## AgNi2IO6 in R3, +2% biaxial strain in the (0001) plane
HSE06 hybrid DFT results
remark: not the ground state
strain normal to the (0001) plane: -1.618 %

## hexagonal Nb4GaC3 in P63/mmc, #194, +0.8% biaxial strain in the (0001) plane
r2SCAN meta-GGA results
strain normal to the (0001) plane: -0.634 %

## rhombohedral ZnGaAsS in R3m, #160, +1.6% biaxial strain in the (0001) plane
HSE06 hybrid DFT results
strain normal to the (0001) plane: -0.770 %

## trigonal PbZn7O8 in P3m1, #156, +1.5% biaxial strain in the (0001) plane
r2SCAN meta-GGA results
strain normal to the (0001) plane: -1.405 %

## trigonal Fe7Ni2 in P-3m1, #164, +3.6% biaxial strain in the (0001) plane
GGA-PBEsol results
strain normal to the (0001) plane: -1.777 %

## rhombohedral Co3Ni in R-3m, #166, +3% biaxial strain in the (0001) plane
GGA-PBEsol results
strain normal to the (0001) plane: -1.667 %

## trigonal Nb2Re2S5Te3 in P3m1, #156, +2% biaxial strain in the (0001) plane
r2SCAN+D3(BJ) results
strain normal to the (0001) plane: -1.245 %

## rhombohedral Sc3IrO6 in R-3, #148, +0.5% biaxial strain in the (0001) plane
r2SCAN meta-GGA results
strain normal to the (0001) plane: -0.643 %

## Sc2TiO in P63/mmc, -1% biaxial strain in the (0001) plane
r2SCAN meta-GGA results
strain normal to the (0001) plane: 0.398 %

## hexagonal Ca2PdCuP2 in P-6m2, #187, -1% biaxial strain in the (0001) plane
r2SCAN meta-GGA results
strain normal to the (0001) plane: 0.652 %

## hexagonal KSrCO3F in P-6m2, #187, -2% biaxial strain in the (0001) plane
GGA-PBEsol results
strain normal to the (0001) plane: 0.753 %

## CuGaSi2O6 in R3, -2% biaxial strain in the (0001) plane
HSE06 hybrid DFT results
strain normal to the (0001) plane: 1.369 %

## trigonal Pt9LiAg2 in P-3m1, #164, +0.8% biaxial strain in the (0001) plane
r2SCAN meta-GGA results
strain normal to the (0001) plane: -0.752 %

## rhombohedral Sn4Ge5Si5 in R3m, #160, -1% biaxial strain in the (0001) plane
r2SCAN meta-GGA results
strain normal to the (0001) plane: 0.413 %

## hexagonal Cd4Pd2GaAl in P-6m2, #187, -2.4% biaxial strain in the (0001) plane
r2SCAN meta-GGA results
strain normal to the (0001) plane: 1.897 %

## WTiS2Se2 in P-6m2, +1.2% biaxial strain in the (0001) plane
r2SCAN+D3(BJ) results
strain normal to the (0001) plane: -0.463 %

## trigonal SrRuTeO6 in P312, #149, -1.5% biaxial strain in the (0001) plane
HSE06 hybrid DFT results
strain normal to the (0001) plane: 1.464 %

## rhombohedral KAg2PCl6 in R3, #146, +3% biaxial strain in the (0001) plane
HSE06 hybrid DFT results
strain normal to the (0001) plane: -4.036 %

## hexagonal IrNi5 in P-62m, #189, -0.75% biaxial strain in the (0001) plane
GGA-PBEsol results
strain normal to the (0001) plane: 0.570 %

## epsilon carbide (Fe3C), -1.5% biaxial strain in the (0001) plane
GGA-PBEsol results
strain normal to the (0001) plane: 1.378 %

## rhombohedral Sr2CuO2I in R-3m, #166, -1.6% biaxial strain in the (0001) plane
HSE06 hybrid DFT results
strain normal to the (0001) plane: 1.106 %

## Cd2Hg2STe3 in P3m1, -0.5% biaxial strain in the (0001) plane
r2SCAN meta-GGA results
strain normal to the (0001) plane: 0.392 %

## YTa7O19 in P-6c2, +0.5% biaxial strain in the (0001) plane
r2SCAN meta-GGA results
strain normal to the (0001) plane: -0.267 %

## rhombohedral Y2Zr2Rh3 in R-3m, #166, +0.5% biaxial strain in the (0001) plane
r2SCAN meta-GGA results
strain normal to the (0001) plane: -0.764 %